First-principles data

1. V_Al near the Al2O3/Al0.25Ga0.75N(0001) interface, 3.4 Å into Al0.25Ga0.75N from interface 1, Ga-face Al0.25Ga0.75N (0001) / Al2O3, 4-fold N coordination: HSE06 (remark: one site in one model; the defect moves or rebonds away from this site) net spin moment (charge state +4) 1 μB, shortest distance across the vacancy, N-N (charge state +4) 1.26 Å, largest Hirshfeld spin of one atom, on N (charge state +4) 0.65 μB
2. a-In–Ga–Zn–O with cation ratio In:Ga:Zn = 4:1:1, In atom (bonded to 5 O; 3.21 Å from the defect) at interstitial H (charge -1; as H on metal; nearest metals Zn at 1.6 Å, In at 2.4 Å, Ga at 2.9 Å, In at 3.0 Å and In at 3.0 Å): r2SCAN (remark: such values missed their lab check, which had only other elements; a learned potential made the glass; usually not the lowest form at this charge) quadrupole coupling C_Q of ¹¹⁵In -221 MHz, field-gradient asymmetry η 0.50
3. overall reaction Ni(CH2CHCH2)2(g) + 3Al(CH3)3(g) + (5/2)H2(g) = NiAl(s) + 2Al(CH2CHCH2)(CH3)2(g) + 5CH4(g): ωB97M(2) with measured sublimation enthalpies and rev-vdW-DF2's formation energy of the solid (remark: the same calculation in ωB97M-V missed its lab check) reaction enthalpy at 298 K -3.82 eV
4. β-Si3N4 [P63/m], Hg on Si's site, charge -1, spin 1/2, about Cs symmetry, nucleus: Hg with 4 N at 2.07 to 2.16 Å, part of the defect, 2.16 Å from the atom with the most spin: HSE06 (remark: the isotropic part lacks core polarization) isotropic ¹⁹⁹Hg hyperfine coupling a -1016 MHz, axial ¹⁹⁹Hg hyperfine coupling b (A∥ = a + 2b) 153 MHz
5. Mo5Si3 (pentamolybdenum trisilicide) [I4/mcm, no. 140], W5Si3-type crystal, [100] tensile test, cell otherwise free to relax: r2SCAN volume change (at 1% tensile strain) 0.4 %, volume change (at 2.5% tensile strain) 1.1 %, volume change (at 5% tensile strain) 2.2 %, volume change (at 7.5% tensile strain) 3.2 %, volume change (at 10% tensile strain) 4.3 %, volume change (at 12.5% tensile strain) 5.3 %
6. monoclinic HfO2(-111) with hydroxyl coverages of 2.3 OH/nm² (terminal) and 2.3 OH/nm² (bridging), reaction O-H* + VCl4 → O-VCl3* + HCl (first ligand exchange), in-plane supercell area 1.31 nm²: RPBE//r2SCAN+rVV10 (remark: r2SCAN+rVV10 missed its lab check on barriers; a higher saddle may lie on the way; a lower path may exist; no saddle was found; other bonds change too; the path ends above the lowest product, and the step's own rise may be far lower) overall barrier (largest rise from any state to a later one, desorption included) 0.62 eV
7. InGaZnO4 (indium gallium zinc oxide) [P2/m, no. 10], V_Ga-Hf_In complex, ordered-cation cell, In site, coordination number 6 (O), d_avg = 2.19 Å, M = 1 μB (q = +1), M = 2 μB (q = 0), metastable at q = +1: DD-r2SCAN + one-dimensional multiphonon theory with HSE06 coupling (remark: may be a broken-symmetry spin state; one charge is never the lowest (negative U); the carrier's state changes on the way, so the curve is extrapolated; the carrier changes its orbital on the way; from an extrapolated curve; other routes probably dominate; such values missed their lab check badly, and real capture can be far faster) direct multiphonon capture cross-section at 300 K (electron capture at charge +1) 7.5e-22 cm²
8. hydroxylated tetragonal SrTiO3(001) (SrO termination, reconstructed) with Sr-Sr bridging OH and lattice OH, after adsorbing 1.7 HF per nm², 1.21 nm² slab cell: r2SCAN+rVV10 mean Bader charge before the modification (surface O bonded to 1 H of the added atoms) -1.31 e, mean Bader charge after the modification (surface O bonded to 1 H of the added atoms) -1.33 e, mean length of the intact back bonds to Sr, Ti before the modification (surface O bonded to 1 H of the added atoms) 2.405 Å, mean length of the intact back bonds to Sr, Ti after the modification (surface O bonded to 1 H of the added atoms) 2.563 Å
9. zinc-blende ZnSe, P_Se, lowest-energy structure taken separately for each charge: DD-r2SCAN (remark: not checked against measurements) transition level above valence band (+1/0) 0.24 eV, pressure coefficient of the transition level's height above the valence band (+1/0) -118 meV/GPa, pressure coefficient of the transition level's depth below the conduction band (+1/0) 188 meV/GPa
10. clean AlN(0001) (2×2) Al-adatom surface, reaction B(C2H5)3(g) → B(C2H5)2* + C2H5* (dissociative adsorption; B(C2H5)2 goes to the Al adatom and C2H5 to the Al rest atom) at an adatom and the nearest rest atom (bare Al and bare Al), A_cell = 1.00 nm²: rev-vdW-DF2//r2SCAN+rVV10 (remark: not checked against measurements) adsorption energy before reaction (negative if bound) -1.29 eV, reaction energy (from the separated reactants to the product) -1.01 eV
11. monoclinic zirconium oxide [P21/c, no. 14], Si_Zr-N_O complex, charge 0, spin 1/2, on the O site with 4 Zr at a mean 2.21 Å, about C1 symmetry, nucleus: N with 1 Si at 1.77 Å and 3 Zr at 2.42 to 2.86 Å, part of the defect and with the most spin: HSE06 (remark: this charge is never the stable one) net p spin on the atom (in its PAW sphere) 0.506 electrons
12. unpassivated, adsorbate-free Ge(001) surface, 2×1, reaction Si2H6(g) → Si2H5* + H* (dissociative adsorption) at neighbouring atoms of two dimers in one row (bare Ge and bare Ge), in-plane supercell area 2.56 nm²: transition-state theory on HSE06-D3(BJ)//r2SCAN+rVV10 (remark: r2SCAN+rVV10 missed its lab check on barriers) log10 of the rate of crossing the barrier in s⁻¹ (from the gas at 1 Torr, per free site, 300 °C) 1.9, log10 of the rate of crossing the barrier in s⁻¹ (from the gas at 1 Torr, per free site, 400 °C) 1.8, log10 of the rate of crossing the barrier in s⁻¹ (from the gas at 1 Torr, per free site, 500 °C) 1.7, log10 of the rate constant of crossing the barrier in s⁻¹ (from the adsorbed state, 300 °C) 6.7, log10 of the rate constant of crossing the barrier in s⁻¹ (from the adsorbed state, 400 °C) 7.4, log10 of the rate constant of crossing the barrier in s⁻¹ (from the adsorbed state, 500 °C) 7.9
13. Bi/Mg(0001) (single adatom): RPBE (remark: the same calculation in r2SCAN+rVV10 missed its lab check on barriers) hopping diffusion barrier in the easiest direction 0.080 eV
14. diffusion of the pair of substitutional S and a vacancy on Ni sites along the (011) twin boundary in MnP-type NiSi: RPBE (remark: not checked against measurements) migration barrier (along [01-1]) 2.18 eV
15. anatase TiO2 [I41/amd], Zn on Ti's site, charge -1, spin 1/2, about C2v symmetry, nucleus: Ti with 6 O at 1.84 to 2.07 Å, 2.07 Å from the atom with the most spin, mean of 2 alike: PBEsol on HSE06 geometries (remark: this charge is never the stable one) isotropic ⁴⁷Ti hyperfine coupling a 2.74 MHz, axial ⁴⁷Ti hyperfine coupling b (A∥ = a + 2b) -0.14 MHz, quadrupole coupling eQVzz/h of ⁴⁷Ti 15.7 MHz, net spin on the atom (in its Voronoi cell) -0.022 electrons
16. wurtzite zinc(II) oxide, Rh_Zn, charge +2, spin 1/2, about Cs symmetry, nucleus: Zn with 4 O at 1.92 to 2.09 Å, 3.0 Å from the atom with the most spin, mean of 2 alike: HSE06 quadrupole coupling eQVzz/h of ⁶⁷Zn 31.5 MHz, field-gradient asymmetry η 0.22, net spin on the atom (in its Voronoi cell) -0.001 electrons, net p spin on the atom (in its PAW sphere) -0.001 electrons
17. GaN(0001) with an overlayer of Al2O3, Ga atom (bonded to 1 O at 1.89 Å and 3 N at 1.95 to 1.96 Å; 2.3 Å from the defect's centre; 0.7 Å into the GaN from the interface at the Ga face (0001) of GaN) at interstitial H (charge +1; 2.2 Å into the GaN from the interface at the Ga face (0001) of GaN) in a stack: r2SCAN ΔSCF on HSE06 geometries (remark: atoms' shifts narrowly missed their lab check; one small model of the interface; the glass has partly ordered) core-level Ga 2p binding-energy shift (relative to the mean line inside the GaN without the defect) 0.82 eV
18. Ta4N5 [I4/m, no. 87], In_Ta: PBEsol on r2SCAN geometries (remark: not checked against measurements) solution energy (against bulk In and bulk Ta) 4.90 eV
19. HfZrO4 (hafnium zirconate) [P21, no. 4], Au_i, ordered alloy: r2SCAN with HSE06 band edges (remark: a lower state may be missing; spin-orbit coupling matters here, and is left out; less sure for a partly filled d or f shell; the carriers may be the host's own; an unsure finite-size correction; a charge may not be stable; the host's gap may be too narrow) transition level above valence band (+4/+3) 0.41 eV, transition level below conduction band (+4/+3) 5.30 eV
20. Ti(CH2)Cl3* → TiCl3* + CH2* on Si/Ti-terminated Ti5Si3(0001): harmonic transition-state theory on optB88-vdW//rev-vdW-DF2 (remark: the same calculation in rev-vdW-DF2 missed its lab check on barriers; the program warned about an electronic state) log10 of the forward rate constant in s⁻¹ (200 °C) 12.0, log10 of the forward rate constant in s⁻¹ (300 °C) 12.3, log10 of the forward rate constant in s⁻¹ (400 °C) 12.5, log10 of the backward rate constant in s⁻¹ (300 °C, per site at unit coverages) 0.4
21. CoH(PF3)3 + Si2H6 → CoH(SiH3)2(PF3)3 (gas phase, oxidative addition): PBE0-D3(BJ)//ωB97X-D3(BJ) (remark: the same calculation in ωB97M-V missed its lab check on transition metals' reaction enthalpies) reaction enthalpy at 298 K -150.3 kJ/mol
22. near-interface trivalent germanium (two Ge back bonds, one O back bond), HfO2 on Ge(001), 0.4 Å into the Ge from interface 2, the lower (001) face of Ge against HfO2, total charge 0, reaction: Ge• + H2O → Ge-OH + H: r2SCAN (remark: one path at one site in one model; the released atom ends up bonded, not free; may include a change elsewhere in the stack; not checked against measurements) energy of the final state relative to the neutral dangling bond alone and H2O in the gas 0.49 eV
23. a-In–Ga–Zn–O with cation ratio In:Ga:Zn = 10:1:1, In atom (with a share of the trapped electrons; neighbours O at 2.14, 2.14, 2.17 and 2.20 Å; nearest metal Ga at 2.76 Å; 1.41 Å from the defect) at an O vacancy (charge 0; the missing O was bonded to 2 In, 1 Ga and 1 Zn; nearest metals In at 1.4 Å, Ga at 1.7 Å, In at 2.5 Å, Zn at 2.6 Å and In at 3.5 Å): r2SCAN (remark: such values missed their lab check, which had only other elements; a learned potential made the glass; the sign means little, as η is near 1) quadrupole coupling C_Q of ¹¹⁵In -63 MHz, field-gradient asymmetry η 0.62
24. clean Si(001)-2×1, band of the rock of GeH2 bonded to Ge (mixed with the rock of GeH2 bonded to two Ge; one mode per cell) at the reacting site after the step Ge2H6(g) → Ge2H5* + H* (at neighbouring atoms of two dimers in one row (bare Si and bare Ge)), 2.4 nm² cell: PBEsol (remark: not checked against measurements; the product may have lower forms) infrared intensity (per cell, field normal to the surface) 0.0 km/mol